Calculated properties

At the r2SCAN+rVV10 level, a surface Co atom (bonded to H and 9 Co; level with the adsorbate-free surface's top heavy atom; one of 4 alike) beside reacted H2S (split into S (on Co) and 2 × H (on Co)) on clean Co(0001) (coverage 1.19 per nm²) (remark: other products may be lower) shows a r(Co-H) of 1.74 Å, a smallest bonded Co–Co distance of 2.40 Å and a longest Co–Co bond of 2.48 Å.